1. diamond cubic Si (Fd-3m), tantalum at an interstitial site, N↑ − N↓ equivalent to 3 μB at q = +2 and 2 μB at q = +1: DD-r2SCAN (remark: the spin is unsure; from an extrapolated curve; such barriers missed their lab check, and real ones can be far lower) classical capture barrier from the configuration-coordinate curves (electron capture at charge +2) 1.79 eV
2. 4H-SiC (P63mc), Cl on C's site next to a vacancy of C, on the hexagonal site of C and the hexagonal site of C, net spin 1 μB at charge 0 and 0 μB at charge -1: HISS (remark: such barriers missed their lab check, and real ones can be far lower) classical capture barrier from the configuration-coordinate curves (electron capture at charge 0) 0.00 eV, Marcus capture barrier (electron capture at charge 0) 0.01 eV
3. baddeleyite-type HfO2, carbon-on-oxygen substitution, O site, CN = 3 (Hf), d_avg = 2.08 Å, M = 0 μB (q = +2), 1 μB (q = +1), metastable at q = +2: HISS (remark: one charge is never the lowest (negative U); the spin is unsure; a lower electronic state was found; such barriers missed their lab check, and real ones can be far lower) classical capture barrier from the configuration-coordinate curves (electron capture at charge +2) 0.87 eV, Marcus capture barrier (electron capture at charge +2) 0.73 eV
4. β-Si3N4 (P6_3/m), phosphorus-on-silicon substitution, net spin moment: 1 μB for charge 0, 0 μB for charge -1, metastable defect configuration for charge 0: r²SCAN (remark: one charge is never the lowest (negative U); it has rearranged away from the named sites; one vibration describes it poorly; such barriers missed their lab check, and real ones can be far lower) classical capture barrier from the configuration-coordinate curves (electron capture at charge 0) 0.03 eV, Marcus capture barrier (electron capture at charge 0) 0.00 eV, classical capture barrier from the configuration-coordinate curves (hole capture at charge -1) 0.29 eV, Marcus capture barrier (hole capture at charge -1) 0.01 eV